{"compound": "nitrogen vacancy with added fluorine near the interface between Si3N4 and (001) silicon", "system": "distance from interface 1 into the amorphous Si3N4: 2.1 Å", "method": "HISS", "remark": "one site in one model; shallow levels aren't counted; includes a wider rearrangement of the stack; the defect moves or rebonds away from this site", "stable charge across the gap of Si [e]": 0.00}
{"compound": "In-Zn-O in the amorphous phase (In:Zn at. ratio 1:3)", "system": "O atom (bonded to 2 In and 2 Zn; 2.57 Å from the defect) at an O vacancy holding one H (charge -1; as H on metal; the missing O was bonded to 1 In and 3 Zn; nearest metals In at 1.7 Å, Zn at 1.9 Å, Zn at 2.0 Å, Zn at 2.2 Å and Zn at 3.1 Å)", "method": "LAK on r2SCAN geometries", "remark": "such values missed their lab check; a learned potential made the glass; it may ionize in a larger cell; metals trap two of the electrons, and in HSE06 such forms are almost never as stable as charge +1", "quadrupole coupling C_Q of ¹⁷O [MHz]": 2.89}
{"compound": "3C-SiC:In (F-43m, [In] = 1.8×10²¹ cm⁻³, 3.7% of C sites)", "system": "periodically doped with neutral impurities, r2SCAN cell parameters from before doping, excluding SOC", "method": "HSE06 on r2SCAN geometries", "remark": "not checked against measurements; dopant states pin the Fermi level, so the carrier count is an estimate", "band velocity relative to the undoped band's (corrected for the array's band folding, conduction band, at the level that 0.5 electrons per dopant would reach)": 1.07, "spectral weight kept by the unfolded band (conduction band, at the level that 0.5 electrons per dopant would reach) [%]": 77, "share of the band on In (conduction band, at the level that 0.5 electrons per dopant would reach) [%]": 11, "share of the band on the replaced atom before doping (conduction band, at the level that 0.5 electrons per dopant would reach) [%]": 1.1}
{"compound": "ordered Hf0.5Zr0.5O2", "space_group": "Pc", "system": "H_i–La_Zr, polar o-phase, (001) planes stacked Hf/Zr/Hf/Zr, q = 0", "method": "r2SCAN", "Bader charge of O (one atom 1.2 Å from the defect's centre) [e]": -1.34, "Bader charge of O (one atom 2.1 Å from the defect's centre) [e]": -1.35, "Bader charge of O (one atom 2.3 Å from the defect's centre) [e]": -1.33, "Bader charge of O (one atom 2.5 Å from the defect's centre) [e]": -1.30, "Bader charge of Hf (one atom 2.7 Å from the defect's centre) [e]": 2.64, "Bader charge of O (one atom 2.8 Å from the defect's centre) [e]": -1.31}
{"compound": "paired Nb_W and C_Se substitutionals at adjacent sites in free-standing monolayer 2H-WSe2", "method": "rev-vdW-DF2", "remark": "such values missed their lab check", "transition level above valence band (-1/-2) [eV]": 2.01, "transition level below conduction band (-1/-2) [eV]": -0.41, "transition level relative to the vacuum level (-1/-2) [eV]": -3.30}
{"compound": "Hf0.5Zr0.5O2, tetragonal, S.G. P42/nmc, 6.25% of cation sites occupied by Sn", "system": "ε_xx = ε_yy = -2% referred to the polar phase's (111) plane, this phase's own lowest-energy orientation, one SQS realization, Hf15Zr15Sn2O64", "method": "PBEsol", "remark": "not checked against measurements; the tetragonal cell is distorted, and is tetragonal only on average", "shortest edge of the pseudocubic cell [Å]": 5.105, "middle edge of the pseudocubic cell [Å]": 5.109, "longest edge of the pseudocubic cell [Å]": 5.274}
{"compound": "Y impurity at the (10-12) symmetric tilt boundary with [1-210] tilt axis in hexagonal close-packed Ru", "system": "solute swapped for a Ru atom 1.9 Å from the plane of the boundary, one per 0.69 nm² of boundary area", "method": "r2SCAN", "remark": "this method missed its lab check", "segregation energy from a substitutional site in bulk Ru (negative if bound) [eV]": -0.28}
{"compound": "HfSiO4 (hafnium silicate)", "space_group": "I4_1/amd", "system": "Si_Hf–F_O, charge -1, atom: F with 1 Si at 1.62 Å and 1 Hf at 2.36 Å, part of the defect", "method": "r2SCAN", "Bader charge of F (ground state) [e]": -0.86}
{"compound": "amorphous In-Zn oxide (In:Zn = 1:5)", "system": "O atom (bonded to 3 In and 1 Zn; 3.26 Å from the defect) at an O vacancy holding one H (charge +1; as H on metal; the missing O was bonded to 1 In and 3 Zn; nearest metals In at 2.0 Å, Zn at 2.1 Å, Zn at 2.3 Å, Zn at 3.1 Å and Zn at 3.2 Å)", "method": "r2SCAN", "remark": "such values missed their lab check; a learned potential made the glass", "quadrupole coupling C_Q of ¹⁷O [MHz]": 1.97, "field-gradient asymmetry η": 0.85}
{"compound": "dissociative electron capture by gaseous GaCl2(NiPr2) to form the GaCl2⁻ anion and neutral NiPr2", "method": "B2GP-PLYP-D3(BJ)//ωB97X-D3(BJ)", "remark": "not checked against measurements", "thermochemical threshold energy at 0 K [eV]": 0.24}
{"compound": "α-alumina", "system": "Zr_Al–Cl_O, charge +1, spin 1/2, about C1 symmetry, nucleus: Cl with 3 Al at 2.13 to 2.27 Å and 1 Zr at 2.39 Å, part of the defect, 2.39 Å from the atom with the most spin", "method": "PBEsol on HSE06 geometries", "remark": "the isotropic part lacks core polarization; in a test radical the isotropic part was over 25% off the all-electron value", "isotropic ³⁵Cl hyperfine coupling a [MHz]": 0.18, "axial ³⁵Cl hyperfine coupling b (A∥ = a + 2b) [MHz]": 1.17}
{"compound": "In-Ga-O in the amorphous phase (In:Ga at. ratio 1:1)", "system": "H atom (neighbours In at 1.73 Å (which has 4 O); nearest O at 2.33 and 2.72 Å) at an O vacancy with one H 2.5 Å away (charge -1; as H on metal; the missing O was bonded to 3 In; the metals nearest to the vacant site are In at 1.6 Å, In at 1.9 Å, In at 2.2 Å, Ga at 3.2 Å and In at 3.5 Å)", "method": "HSE06 on r2SCAN geometries", "remark": "such values missed their lab check, which had only other elements; a learned potential made the glass; metals trap two of the electrons, and in HSE06 such forms are almost never as stable as charge +1", "quadrupole coupling C_Q of ²H [MHz]": 0.057, "field-gradient asymmetry η": 0.18}
{"compound": "zinc-blende gallium antimonide", "system": "Va_Sb–Ga_Sb, lowest-energy configuration for each charge state", "method": "HSE06", "remark": "a charge isn't stable at this strain; not checked against measurements", "change in formation energy at -2% biaxial strain in the (001) plane in the most favourable orientation (charge 0) [meV]": -360, "change in formation energy at +2% biaxial strain in the (001) plane in the most favourable orientation (charge 0) [meV]": 2, "change in formation energy at -1% strain under uniaxial stress along [110] in the most favourable orientation (charge 0) [meV]": -153, "change in formation energy at +1% strain under uniaxial stress along [110] in the most favourable orientation (charge 0) [meV]": -21}
{"compound": "OH-terminated α-cristobalite SiO2(101) with 4.9 single Si-OH groups per nm²", "system": "band of the Si-O stretch of OH bonded to Hf and Si (one mode per cell) at the reacting site after the step Ta-O-H* + HfCl4 → Ta-O-HfCl3* + HCl (earlier: TaCl5 binds at O-H and loses Cl as HCl, then H2O replaces the grafted group's Cl with OH, releasing HCl (four times)), slab model with a cell area of 1.6 nm²", "method": "PBEsol", "remark": "not checked against measurements; the product may have lower forms", "infrared intensity (per cell, field normal to the surface) [km/mol]": 17}
{"compound": "aqueous-phase complexation reaction Zr(C5H7O2)(OH)3(H2O) + C5H8O2 ⇌ Zr(C5H7O2)2(OH)2 + 2 H2O", "system": "ligand, in any protonation state: acetylacetonate", "method": "ωB97M-V/C-PCM//B3LYP-D4 with no outer waters", "remark": "not checked against measurements, and ωB97M-V/SMD's mean absolute error on binding constants is 9.3 log units", "log10 of the equilibrium constant at 25 °C": 6.2}
{"compound": "GaN(0001) with 0.75 ML F (relative to top-layer Ga) and 3.8 HF nm⁻² adsorbed", "system": "in-plane supercell area: 1.05 nm2", "method": "r2SCAN+rVV10", "remark": "a rebuilt layer, which a real surface needn't reach; the polar slab has an unscreened field", "highest occupied level of the slab's upper half (relative to vacuum) [eV]": -7.63, "lowest unoccupied level of the slab's upper half (relative to vacuum) [eV]": -5.04}
{"compound": "a C vacancy with added H near the interface of SiO2 on the polar faces of 4H-SiC", "system": "3.8 Å into the 4H-SiC from interface 1, the Si face, (0001), of 4H-SiC against SiO2", "method": "HISS", "remark": "one site in one model; the same calculation in HSE06 missed its lab check", "transition level above valence band of 4H-SiC (+3/+1) [eV]": 0.94, "transition level above valence band of 4H-SiC (+1/0) [eV]": 2.23}
{"compound": "H-terminated Si(100)-(2×1) (one H per dimer atom)", "system": "etch step (*Si)2(*SiH)SnH + H2O2(g) → (*Si)2SnH(OH) + *SiH(OH) (H2O2 breaking the Sn-Si dimer bond; Sn in place of the reacting Si atom), lateral cell size: 1.18 nm²", "method": "r2SCAN+rVV10", "Sn-O distance at the transition state (a bond that the reaction forms) [Å]": 3.43, "Si-O distance at the transition state (a bond that the reaction forms) [Å]": 1.98, "O-O distance at the transition state (a bond that the reaction breaks) [Å]": 1.74, "Sn-Si distance at the transition state (a bond that the reaction breaks) [Å]": 2.66, "lower bound on the transition state's imaginary frequency [cm-1]": 715}
{"compound": "In-Ga-O in the amorphous phase (In:Ga at. ratio 1:2)", "system": "O atom (bonded to 1 In and 2 Ga; 2.66 Å from the defect) at an O vacancy holding two H (charge 0; as two H on metals; the missing O was bonded to 2 In and 1 Ga; nearest metals Ga at 1.9 Å, Ga at 2.7 Å, In at 2.9 Å, Ga at 3.2 Å and In at 3.3 Å)", "method": "r2SCAN", "remark": "such values missed their lab check; a learned potential made the glass", "quadrupole coupling C_Q of ¹⁷O [MHz]": 5.19, "field-gradient asymmetry η": 0.22}
{"compound": "reaction of the F⁻ anion with Ge(OH)3–OGe(OH)3 (model compound for GeO2) that cleaves the Ge–O linkage in water", "system": "extra explicit waters: 2, etchant: 1 M, mechanism: associative", "method": "LC-ωPBE-D3(BJ)/SMD//B3LYP-D4", "remark": "this method missed its lab check", "Gibbs energy of the reactant complex relative to the separated reactants (25 °C) [kJ/mol]": -6.0, "Gibbs energy of the first transition state relative to the separated reactants (Ge-F forms, 25 °C) [kJ/mol]": 10.5, "Gibbs energy of the intermediate relative to the separated reactants (adduct, 25 °C) [kJ/mol]": -9.1, "Gibbs energy of the second transition state relative to the separated reactants (Ge-O breaks, 25 °C) [kJ/mol]": 48.3, "Gibbs energy of the product complex relative to the separated reactants (25 °C) [kJ/mol]": -9.4}
{"compound": "a single Au adatom at a close-packed step of W(110)", "method": "transition-state theory on r2SCAN+rVV10", "remark": "this method missed its lab check on barriers; the slab's magnetism may be an artefact", "rate per path of descending the step by a hop (25 °C) [s⁻¹]": 3.4e+08, "rate per path of descending the step by a hop (100 °C) [s⁻¹]": 1.7e+09, "rate per path of descending the step by a hop (250 °C) [s⁻¹]": 1e+10, "rate per path of descending the step by a hop (400 °C) [s⁻¹]": 2.9e+10}
{"compound": "SrTiO3 in the perovskite structure with 2 Nd and 2 Al substituting for Sr and Ti, respectively, per 8 f.u.", "system": "single SQS, relaxed to zero stress", "method": "PBEsol", "remark": "not checked against measurements", "energy relative to 0.75 perovskite SrTiO3 + 0.25 perovskite NdAlO3 [meV per formula unit]": 54.3}
{"compound": "interstitial O in amorphous InGaZnO4 (cooled at 270 K/ps)", "system": "at a site where it rests at charge 0 as a peroxide ion, with O bonded to In at 2.15 Å, In at 2.21 Å, Zn at 2.36 Å, and O bonded to Zn at 1.99 Å, Zn at 2.12 Å, Fermi level at the conduction band minimum, against ½O2", "method": "HSE06", "remark": "a learned potential made the glass; not checked against measurements, and a related check on crystals missed; a single hole may be bound too weakly; one site in one model; a lower form of another sort isn't counted", "formation energy (charge -1) [eV]": 0.34}
{"compound": "H3O⁺-assisted cleavage of the Ge–Si bond by HF in water for the GeH(SiH3)2-SiH3 cluster model of SiGe", "system": "+3 explicit H2O, [etchant] = 1 mol/L, preassociated, dissociative", "method": "PBE0-D3(BJ)/SMD//B3LYP-D4", "remark": "this method missed its lab check; the change with temperature is unreliable; ωB97M-V's barriers for Ge and SiGe are far above those from measured etch rates", "log10 of the Eyring rate per bond in s⁻¹ (80 °C, 1 mol/L of preassociated etchant)": -16.2}
{"compound": "phosphosilicate glass (PSG) with P:Si = 1:8 (Si32P4O74 model)", "system": "reaction Si-O + H2S → Si-SH + H-O of one molecule with one Si-O bond, for cleavage of one 1.63 Å bond selected for a low transition-state energy, where the attacked Si has 4 O neighbors and the departing O has 2 Si neighbors, with an Si–O–Si angle of 127°", "method": "r2SCAN+rVV10", "remark": "this method missed its lab check on reaction energies; the glass is a bond-switching model", "free energy of reaction (each gas at 1 bar, 25 °C) [eV]": 1.11, "free energy of reaction (each gas at 1 bar, 400 °C) [eV]": 1.72, "free energy of reaction (each gas at 1 bar, 900 °C) [eV]": 2.48}
{"compound": "the gas-phase dissociation CoCl2(thf)⁻ (in loosely held pieces) → CoCl2⁻ + THF", "system": "thf: tetrahydrofuran", "method": "ωB97M-V//ωB97X-D3(BJ)", "remark": "not checked against measurements", "dissociation energy at 0 K [eV]": 0.30}
{"compound": "protolytic elimination of HCl from Nb(OH)2Cl3 + H2O to form Nb(OH)3Cl2 in the gas phase", "method": "ωB97M-V//ωB97X-D3(BJ)", "remark": "this method missed its lab check on transition metals' reaction enthalpies", "reaction enthalpy at 298 K [kJ/mol]": -1.1, "Gibbs energy of reaction at 100 °C and 1 bar [kJ/mol]": -3.5, "Gibbs energy of reaction at 200 °C and 1 bar [kJ/mol]": -4.5, "Gibbs energy of reaction at 300 °C and 1 bar [kJ/mol]": -5.6, "Gibbs energy of reaction at 400 °C and 1 bar [kJ/mol]": -6.8}
{"compound": "diamond (carbon)", "system": "S_C–Mg_C, charge -1, spin 1/2, about Cs symmetry, nucleus: C with 4 C at 1.54 to 1.55 Å, 3.07 Å from the atom with the most spin", "method": "DD-PBE0 on HSE06 geometries", "remark": "this charge is never the stable one; probably depends on the cell's size", "isotropic ¹³C hyperfine coupling a [MHz]": 35.4, "axial ¹³C hyperfine coupling b (A∥ = a + 2b) [MHz]": 0.86, "net spin on the atom (in its Voronoi cell) [electrons]": 0.010}
{"compound": "H in place of one Mo atom 1.7 Å below the Si-terminated hexagonal MoSi2(10-11) surface", "system": "H sits at the side of the vacancy, whose formation is included", "method": "BEEF-vdW on rescaled rev-vdW-DF2 geometries", "remark": "the same calculation in rev-vdW-DF2 missed its lab check on pure metals; metastable, as the impurity lies lower away from the site", "substitution energy (H taken from gaseous ½ H2, Mo returned to solid Mo) [eV]": 2.70, "segregation energy (from the like site 4.6 Å deep, negative if this site is favored) [eV]": -1.08}
{"compound": "In-Ga-O in the amorphous phase (In:Ga at. ratio 1:5)", "system": "O atom (neighbours Ga at 1.86 Å (which has 4 O), Ga at 1.90 Å (5 O), Ga at 1.90 Å (5 O)), quenched structure 6, no defects", "method": "HSE06 ΔSCF on r2SCAN geometries", "remark": "not checked against measurements; a learned potential made the glass", "core-level O 1s binding-energy shift (relative to its element's mean in the defect-free film) [eV]": 0.03}
{"compound": "monoclinic HfO2", "space_group": "P21/c", "system": "Ca on Hf's site next to Ti on Hf's site, charge -1, spin 1/2, about C1 symmetry, nucleus: Hf with 7 O at 1.98 to 2.30 Å, 2.18 Å from the atom with the most spin", "method": "HSE06", "remark": "this charge is never the stable one; the isotropic part lacks core polarization", "isotropic ¹⁷⁷Hf hyperfine coupling a [MHz]": -20.7, "axial ¹⁷⁷Hf hyperfine coupling b (A∥ = a + 2b) [MHz]": 0.71}
{"compound": "one Rh solute atom at a top-plane substitutional site of the Mo(321) stepped surface", "method": "r2SCAN+rVV10 on rescaled rev-vdW-DF2 geometries", "remark": "the same calculation in rev-vdW-DF2 missed its lab check on pure metals", "substitution energy (Rh taken from solid Rh, Mo returned to solid Mo) [eV]": -0.72, "segregation energy (from the like site 4.0 Å deep, negative if this site is favored) [eV]": -1.25}